First-principles data

monoclinic RhBa$_4$AsI$_2$ [P2/m] by HSE -> computed smallest direct band-gap energy E$_g$,dir 1.51 eV, computed fundamental gap including spin–orbit effects 1.21 eV, computed direct gap E$_g$,dir with spin-orbit coupling included 1.51 eV
orthorhombic Ta$_2$Ag$_2$SrO$_7$ [Immm] by r²SCAN -> computed smallest direct band-gap energy E$_g$,dir 1.63 eV, computed fundamental gap including spin–orbit effects 1.42 eV
trigonal Eu$_2$SrI$_6$ [P$\bar{3}$1m] by HSE -> computed smallest direct band-gap energy E$_g$,dir 3.43 eV, computed fundamental gap including spin–orbit effects 3.08 eV
Ba2Cu3O4Br2 [I4/mmm] by HSE -> computed smallest direct band-gap energy E$_g$,dir 3.13 eV
triclinic C$_{16}$H$_{12}$N$_2$O$_5$ [P$\bar{1}$] by HSE -> computed smallest direct band-gap energy E$_g$,dir 2.19 eV, computed fundamental gap including spin–orbit effects 2.16 eV
rhombohedral SnIn$_2$ZnO$_6$ [R3] by GW (G₀W₀@r2SCAN) -> computed smallest direct band-gap energy E$_g$,dir 3.38 eV, quasiparticle residue at the top of the valence band 0.77, quasiparticle residue at the bottom of the conduction band 0.83, computed fundamental gap including spin–orbit effects 3.32 eV, computed direct gap E$_g$,dir with spin-orbit coupling included 3.37 eV
tetragonal MoY$_2$O$_6$ [P4$_2$/mnm] by HSE -> computed smallest direct band-gap energy E$_g$,dir 3.27 eV, computed fundamental gap including spin–orbit effects 3.26 eV
tetragonal PtCs$_2$I$_4$ [I4/mmm] by HSE -> computed smallest direct band-gap energy E$_g$,dir 2.62 eV, computed fundamental gap including spin–orbit effects 2.35 eV, computed direct gap E$_g$,dir with spin-orbit coupling included 2.35 eV
monoclinic AmCuCl$_6$ [C2/m] by HSE -> computed smallest direct band-gap energy E$_g$,dir 1.53 eV
monoclinic PaRb$_5$O$_5$ [C2/c] by HSE -> computed smallest direct band-gap energy E$_g$,dir 3.13 eV, computed fundamental gap including spin–orbit effects 2.87 eV, computed direct gap E$_g$,dir with spin-orbit coupling included 2.90 eV
triclinic C$_{18}$H$_{11}$IN$_2$O [P$\bar{1}$] by HSE -> computed smallest direct band-gap energy E$_g$,dir 2.78 eV, computed fundamental gap including spin–orbit effects 2.74 eV, computed direct gap E$_g$,dir with spin-orbit coupling included 2.77 eV
CsInP2Se7 [C2] by r2SCAN+rVV10 -> computed smallest direct band-gap energy E$_g$,dir 1.67 eV
MgVP2O7 [P21/c] by HSE -> computed smallest direct band-gap energy E$_g$,dir 4.11 eV
monoclinic Mo$_4$BiCs$_5$O$_{16}$ [C2/c] by HSE -> computed smallest direct band-gap energy E$_g$,dir 4.87 eV, computed fundamental gap including spin–orbit effects 4.37 eV, computed direct gap E$_g$,dir with spin-orbit coupling included 4.38 eV
Li2RaMnV2O8 [P-3] by r2SCAN+U -> computed smallest direct band-gap energy E$_g$,dir 2.79 eV, computed fundamental gap including spin–orbit effects 2.78 eV
orthorhombic NiLa$_2$O$_3$F$_2$ [Cccm] by HSE -> computed smallest direct band-gap energy E$_g$,dir 4.50 eV
TlGeF3 [P21/m] by r2SCAN+rVV10 -> computed smallest direct band-gap energy E$_g$,dir 3.73 eV, computed fundamental gap including spin–orbit effects 3.34 eV
Sr2NiIrO6 [P21/c] by HSE -> computed smallest direct band-gap energy E$_g$,dir 2.00 eV
beta-GaN by GW (G₀W₀@r2SCAN) -> computed smallest direct band-gap energy E$_g$,dir 3.32 eV, quasiparticle residue at the top of the valence band 0.79, quasiparticle residue at the bottom of the conduction band 0.82, computed fundamental gap including spin–orbit effects 3.32 eV, computed direct gap E$_g$,dir with spin-orbit coupling included 3.32 eV [lab value: band gap 3.23 eV (β, 300 K, direct), band gap 3.23 eV (cubic, 300 K)]
rhombohedral InYSe$_3$ [R3m] by HSE -> computed smallest direct band-gap energy E$_g$,dir 1.47 eV, computed fundamental gap including spin–orbit effects 1.32 eV, computed direct gap E$_g$,dir with spin-orbit coupling included 1.32 eV
monoclinic HfY$_2$Na$_2$Se$_6$ [C2/m] by HSE -> computed smallest direct band-gap energy E$_g$,dir 2.80 eV, computed fundamental gap including spin–orbit effects 2.11 eV, computed direct gap E$_g$,dir with spin-orbit coupling included 2.76 eV
monoclinic VNbO$_4$ [P2$_1$/c] by HSE -> computed smallest direct band-gap energy E$_g$,dir 2.11 eV
cubic MgPbRb$_2$Cl$_6$ [Fm$\bar{3}$m] by HSE -> computed smallest direct band-gap energy E$_g$,dir 5.13 eV, computed fundamental gap including spin–orbit effects 4.26 eV, computed direct gap E$_g$,dir with spin-orbit coupling included 4.66 eV
triclinic C$_9$H$_9$NO$_2$ [P$\bar{1}$] by HSE -> computed smallest direct band-gap energy E$_g$,dir 3.99 eV, computed fundamental gap including spin–orbit effects 3.97 eV